Within rev-vdW-DF2, an ordered monolayer of the aminosilane C14H16F17NSi (O-H* + R-SiMe2(NMe2) → O-SiMe2R* + HNMe2, R = 1H,1H,2H,2H-perfluorodecyl) on OH-saturated 4H-SiC(0001), each outermost Si carrying one OH (grafting density 2.44 molecules/nm², 1 per simulation cell) (remark: this kind of calculation missed its lab check; on the hexagonally stacked one of this polytype's two terraces; such tilts were far too large) is found to have an off-normal tilt of the molecular chains of 47 degrees.

the elementary reaction Si₃H₈* → SiH₃SiH₂SiH₂* + H* on the Si-terminated (111) surface of C54-phase TiSi₂ at a preadsorbed Br coverage of 8.8 nm⁻² (in-plane cell area 1.36 nm²) was studied in harmonic transition-state theory on rev-vdW-DF2 (remark: this method missed its lab check on clean surfaces' barriers; the layer has a lower arrangement that the search missed; the surface itself rearranges; counts from the reactant's rearranged layer; the top may be too high, as its layer is in a higher form than the reactant's; the search may have missed a lower arrangement of the layer; may include a further rebuilding of the surface; the layer is metastable), where its log10 of the reactive sticking probability at 300 °C, assuming no blocking by the layer equals -20.4.

hexafluorobutadiene adsorbed on GaN(0001), with NH2 on three in four of the top Ga atoms and NH3 on the rest (coverage 0.95 per nm², reacted: split into C4H2NF5 (with NH2 from the surface, unbound) and F (on Ga), 1 C-F bond opened) was studied in RPBE-D3//r2SCAN+rVV10 (remark: not checked against measurements; the slab has an unscreened polarization field; other products may be lower), where its reactive adsorption energy E_ads vs. gas-phase adsorbate (more negative = stronger binding) equals -2.15 eV.

Within harmonic transition-state theory on RPBE//rev-vdW-DF2, the reaction Al(N(CH3)2)(Me-amd)* → Al(N(CH3)2)* + Me-amd* on Al/Cu-terminated θ-CuAl2(101) (Me-amd: N,N'-dimethylacetamidinate) (remark: the saddle has no imaginary mode on a rigid slab) is found to have a log10 k_fwd (s⁻¹) at 200 °C of -3.5, a log10 k_fwd (s⁻¹) at 300 °C of -1.0, a log10 k_fwd (s⁻¹) at 400 °C of 0.7 and a 300 °C reverse rate constant per site at unit coverages, log10(k/s⁻¹) of 6.0.

An O atom (bonded to 2 In and 2 Zn; 2.92 Å from the defect) at an O vacancy (charge 0; the missing O was bonded to 1 In and 2 Zn; nearest metals Zn at 1.7 Å, In at 1.8 Å, Zn at 2.4 Å, In at 3.5 Å and In at 3.5 Å) in amorphous indium-zinc oxide (2:1 In:Zn) was studied in HSE06 on r2SCAN geometries (remark: such values missed their lab check; a learned potential made the glass; includes a lasting rearrangement of the glass), where its ¹⁷O quadrupole coupling constant (C_Q) equals 3.39 MHz.

polar orthorhombic (Pca21) Hf₀.₂₅Zr₀.₇₅O₂ with Al on 6.25% of the cation sites and compensating vacancies on 1.56% of the O sites (zero external stress, single Zr₂₃Hf₇Al₂O₆₃ SQS cell, concerted ferroelectric switching by O migration across the cation layers via Pbcm) was studied in HSE06 on r2SCAN+rVV10 geometries (remark: not checked against measurements), where its energy barrier for polarization reversal equals 163.8 meV per formula unit.

Within r2SCAN+rVV10, the band of the bend of OH bonded to Hf and Si (one mode per cell) at the reacting site after the step Hf-O-H* + Hf(NMe2)4 → Hf-O-Hf(NMe2)3* + HNMe2 (earlier: HfCl4 binds at O-H and loses Cl as HCl, then H2O replaces the grafted group's Cl with OH, releasing HCl (three times)) on α-cristobalite SiO₂(101) surface with 4.9 single silanol groups per nm² (in-plane cell area of 1.6 nm²) (remark: such values missed their lab check in r2SCAN+rVV10; the product may have lower forms) is found to have a harm. freq. of 999 cm-1.

the reaction SiClN(CH3)2* → N(CH3)2* + SiCl* on Mo/Si-terminated tetragonal MoSi2(110) was studied in harmonic transition-state theory on rev-vdW-DF2 (remark: this method missed its lab check on barriers), where its log10 k_fwd (s⁻¹) at 200 °C equals 4.6, its log10 k_fwd (s⁻¹) at 300 °C equals 6.2, its log10 k_fwd (s⁻¹) at 400 °C equals 7.3 and its 300 °C reverse rate constant per site at unit coverages, log10(k/s⁻¹) equals 7.2.